DFT results

Ru(0001) covered by a quarter monolayer of hcp-hollow O in a (2×2) structure, band of the bend of CH bonded to two C and Ru (mixed with the skeletal bend at CH bonded to two C and Ru; the 7th highest in wavenumber of 7 such; 10 modes per cell) at the reacting site after the step RuCp2 → Ru(C5H5)* + C5H5*, 1.0 nm² cell by r²SCAN+rVV10 (remark: such values missed their lab check in r2SCAN+rVV10; the product may have lower forms) => harmonic vibrational frequency (intensity-weighted average) 797 cm⁻¹, harmonic band position after H → D exchange 627 cm⁻¹
SiH3N(CH3)2* dissociating to SiH2N(CH3)2* + H* on Ni/Si-terminated NiSi(111) at 0.6 iPr-dad/nm², 1.54 nm² cell, iPr-dad: 1,4-diisopropyl-1,4-diazabutadiene by harmonic transition-state theory on rev-vdW-DF2 (remark: this method missed its lab check on clean surfaces' barriers; may be too fast, as any rise to the separated fragments isn't counted) => base-10 logarithm of the reaction probability per incident gas molecule at 300 °C, if not blocked by the layer 0.0
Rh in place of one Nb atom in the top plane of the Nb(110) surface by RPBE on rescaled rev-vdW-DF2 geometries (remark: the same calculation in rev-vdW-DF2 missed its lab check on pure metals) => substitutional energy of Rh at the Nb site (μ_Rh and μ_Nb from the pure solids) -1.25 eV, segregation energy ΔE_seg referenced to a like site 4.6 Å beneath the surface (negative values favour this site) 0.08 eV
clean Si(111)-2×2 with adatoms, reaction Al(CH3)3(g) → Al(CH3)2* + CH3* (dissociative adsorption; Al(CH3)2 goes to the Si rest atom and CH3 to the Si adatom) at an adatom and the nearest rest atom (bare Si and bare Si), 1.54 nm² cell by r²SCAN+rVV10 (remark: not checked against measurements) => adsorption energy before reaction (negative if bound) -1.15 eV, ΔE_rxn from the separated reactants to the product -2.32 eV
α-quartz silicon dioxide (space group P3221), Ga-Li pair (Ga_{Si}–Li_{i}), charge +1, spin 1/2, about C1 symmetry, nucleus: Si with 4 O at 1.59 to 1.70 Å, 1.7 Å from the atom with the most spin by DD-PBE0 on HSE06 geometries (remark: HSE06, which gave the structure, may spread the hole too far; the isotropic part lacks core polarization) => ²⁹Si isotropic hyperfine coupling constant 31.1 MHz, ²⁹Si dipolar hyperfine coupling T (A∥ = a_iso + 2T) 0.69 MHz
alpha-quartz germanium oxide (space group P3121), F-F pair (FO–FO), in its lowest form at each charge by r2SCAN meta-GGA (remark: the pair may not be bound; not checked against measurements) => lowest principal elastic dipole moment at charge -2 and E_F = E_v (positive sign: defect expands the lattice) -7.2 eV, intermediate principal value of the force dipole tensor (elastic dipole, positive for dilation of the crystal) in the -2 charge state, E_F at the valence band top 2.0 eV, most positive principal value of the elastic dipole tensor for charge state -2, Fermi level pinned at the VBM (positive for an expansive defect) 3.0 eV
Co interstitial in hydrogenated amorphous silicon carbonitride (a-SiCN:H, 21 at.% H), charge +3, Fermi level at mid-gap, mean over cells' lowest sites by DD-PBE0 on r²SCAN geometries (remark: not checked against measurements; the glass is a bond-switching model; the guest binds to a flaw of the glass in some cells; the glass settled further in some cells) => solution energy referenced to the isolated Co atom 0.59 eV
3C-silicon carbide (space group F-43m), Mn replacing Si (MnSi), 3C polytype, charge 0, spin 3/2, about Cs symmetry by r²SCAN on HSE06 geometries => total net spin on carbon atoms -0.24 electrons, total net spin on manganese atoms 3.01 electrons, total net spin on silicon atoms 0.23 electrons
N diffusion along the coincidence interface of Cu(111) with N-terminated wurtzite AlN(000-1), matched at 13:9 surface cells, rotated by 13.9°, AlN strained by -2.2% and -2.2% by RPBE (remark: the same calculation in r2SCAN missed its lab check; an idealized interface; the cell's two interfaces act on each other across the thin layer) => E_m of interstitial N along [-101] 0.54 eV, E_m of interstitial N along [1-21] 0.54 eV
gas-phase dissociation YH(tBu)2 → Y(tBu)2 + H by PBE0-D3(BJ)//ωB97X-D3(BJ) (remark: not checked against measurements) => bond dissociation energy D_0 2.92 eV
diffusion of B along the Σ11 (113)[1-10] symmetric tilt GB in fcc Cu by DFT (PBEsol) (remark: the same calculation in r2SCAN missed its lab check) => E_m of interstitial B along [1-10] 1.75 eV, E_m of interstitial B along [33-2] 1.75 eV
beta-gallia, Ca-vacancy pair (CaGa–VGa), on the Ga site with 4 O neighbours at a mean 1.84 Å and the Ga site with 6 O neighbours at a mean 2.00 Å, net spin 0 μB at charge -2 and 1 μB at charge -3, in a metastable form at charge -2 by HISS (remark: one charge is never the lowest (negative U); may be a broken-symmetry spin state; the pair isn't bound at some charges; an unsure charge correction; the host also self-traps holes; such values missed their lab check) => vertical optical emission energy, defect to valence band, charge -3 before capture 0.87 eV, Franck-Condon photoionization energy for hole release from charge -2 3.82 eV
interstitially dissolved H in the subsurface region of CoSi2(110) terminated by Co and Si, the most weakly bound atom of an adsorbed layer of 9.9 H atoms/nm² (8 per cell), with the others left on the surface, most stable site up to 2.15 Å deep by rev-vdW-DF2 (remark: this method missed its lab check on pure metals; reference state: metastable, as a structure with another adatom moved lies lower) => energy relative to the H adatom 1.19 eV
bixbyite yttrium(III) oxide, Ti replacing Y (TiY), in its lowest form at each charge by HSE06 hybrid DFT (remark: not checked against measurements) => ΔE_f (q = +1, E_F = E_VBM) at a hydrostatic volume change ΔV/V_0 = -1.5% -216 meV, ΔE_f (q = +1, E_F = E_VBM) at a hydrostatic volume change ΔV/V_0 = +1.5% 206 meV, formation energy shift for q = +1 at E_F = E_V under -2% in-plane biaxial strain on (001), energetically preferred orientation -259 meV, formation energy shift for q = +1 at E_F = E_V under +2% in-plane biaxial strain on (001), energetically preferred orientation 338 meV, change in defect formation energy at -1% strain under uniaxial stress along [110] for charge state +1, most favorable orientation, Fermi level at the VBM -69 meV, change in defect formation energy at +1% strain under uniaxial stress along [110] for charge state +1, most favorable orientation, Fermi level at the VBM 49 meV
ordered In0.5Al0.5P (space group P-4m2), Ge replacing Al (GeAl), with the pure elements as reservoirs by HSE06 hybrid DFT (remark: not checked against measurements) => formation energy (E_F = E_g/2) 1.71 eV, q minimizing the formation energy E_f(q) at E_F = E_g/2 above the VBM 1 e, E_f(q = +1, E_F = E_VBM) 0.58 eV, E_f(q = 0, E_F = E_VBM) 2.50 eV, E_f(q = -1, E_F = E_VBM) 4.59 eV
(001) surface of monoclinic ZrO2, hydroxylated with 7.5 bridging OH per nm², reaction O-H* + WF6 → O-WF5* + HF (first ligand exchange), 1.07 nm² cell by r²SCAN+rVV10 (remark: charges from the smooth valence density) => effective Bader charge at the TS geometry of the H atom taking part in the reaction 0.69 e, effective Bader charge at the TS geometry of the W atom taking part in the reaction 3.32 e, effective Bader charge at the TS geometry of the F atom taking part in the reaction -0.70 e